DFT results

## MgLa$_{2}$SiO$_{6}$ in R$\bar{3}$, -1.2% (0001) biaxial strain
HSE results
(0001) out-of-plane strain: 0.677 %

## ZnGd$_{3}$O in R$\bar{3}$m, lattice fixed to that of MgGd$_{3}$O
GGA-PBEsol results
net spin moment: 0.0 μ_B/atom

## TaMo8 in I4/mmm, at 4.5 GPa
r²SCAN results
atomic volume: 16 Å³ per atom

## Zr$_{3}$Pd$_{2}$Si$_{3}$ in Cmcm
PET-OMat-S (machine-learned potential) results
Hill shear modulus: 82.86 GPa
E$_{VRH}$: 210.3 GPa
Poisson's ratio (Hill): 0.269
longitudinal wave velocity of the polycrystalline aggregate: 6.141 km s⁻¹
transverse wave speed c$_{T}$ in a polycrystalline solid: 3.451 km s⁻¹
elastic-constant Debye temperature T$_{D}$: 444.4 K

## Sr$_{2}$Cu$_{2}$SnSe$_{5}$ in C2/m
PET-OMat-S (machine-learned potential) results
atomic volume: 24 Å³ per atom

## Ca$_{4}$HgSn$_{2}$ in R$\bar{3}$m
GGA-PBEsol results
ΔH$_{f}$: -0.7 eV atom⁻¹

## Co$_{6}$NiTa$_{2}$Sn$_{2}$ in P3m1
HSE results
calculated E$_{g}$: 0.0 eV

## RuIrNi$_{4}$Si$_{6}$ in Pmm2
HSE results
calculated E$_{g}$: 0.0 eV

## rutile tin dioxide
HSEsol results
calculated E$_{g}$^dir: 2.785 eV
expt.: band gap = 3.7 eV (rutile, 0 K)

## TiCo4Al5 in P4/mmm
HSE results
near-Fermi-level density of states (DOS, window half-width ≈ 0.2 eV): 0.189 states/eV per atom

## SbGaO$_{3}$ in Pnma
vdW-DF-cx results
electron band mass: 1.16 mₑ

## Au$_{4}$BSi in C2/m
GGA-PBEsol results
frequency of the lowest Γ-point optical mode (negative values denote imaginary frequencies): -228.8 cm^-1

## LaCdPTe in R$\bar{3}$m
r²SCAN results
C$_{33}$: 20.77 GPa
C$_{44}$: 4.70 GPa
Poisson's ratio (Hill): 0.269
longitudinal wave velocity of the polycrystalline aggregate: 2.631 km s⁻¹
transverse wave speed c$_{T}$ in a polycrystalline solid: 1.480 km s⁻¹
elastic-constant Debye temperature T$_{D}$: 155.9 K

## Hg$_{2}$GeTe$_{4}$ in I$\bar{4}$, -1% (100) biaxial strain
r²SCAN results
E$_{strain}$: 0.838 meV per atom
average in-plane stress (tensile positive): -0.368 GPa

## Sr$_{3}$Sc$_{2}$Cr$_{2}$As$_{2}$O$_{5}$ in I4/mmm
GGA-PBEsol results
calculated E$_{g}$: 0.0 eV

## Mo$_{3}$Fe in Pm$\bar{3}$n
PET-OMat-S (machine-learned potential) results
remark: without LO-TO splitting
maximum zone-center phonon frequency (no LO-TO splitting): 285 cm^-1

## In$_{4}$SiS$_{3}$ in P2/c
r2SCAN+D4 results
calculated E$_{g}$: 0.0 eV

## Y3CoAl3Si2 in P-62m
SevenNet-0 (machine-learned potential) results
C$_{44}$: 36.88 GPa
Poisson's ratio (Hill): 0.353
longitudinal wave velocity of the polycrystalline aggregate: 5.247 km s⁻¹
transverse wave speed c$_{T}$ in a polycrystalline solid: 2.503 km s⁻¹
elastic-constant Debye temperature T$_{D}$: 313.6 K

## WAs in Pnma, +3% (001) biaxial strain
HSE results
atomic volume: 17 Å³ per atom

## AgAuN$_{2}$O$_{6}$ in P2, under an applied pressure of 8 GPa
HSE results
calculated E$_{g}$: 2.1 eV

## Ti$_{2}$SnSSe$_{5}$ in Cm
SCAN+rVV10 results
atomic volume: 23 Å³ per atom

## Mg$_{4}$CdSnS$_{6}$ in P2/m
r²SCAN results
remark: doubtful: it includes the strain energy of another functional's geometry
ΔH$_{f}$: -1.3 eV atom⁻¹

## Al2Te2S3 in C2/m, on the lattice of Ga2Te2S3
HSE06+D3 results
calculated E$_{g}$^dir: 1.564 eV

## SrGa$_{2}$P$_{2}$ in P6$_{3}$/mmc
HSE results
calculated E$_{g}$: 0.6 eV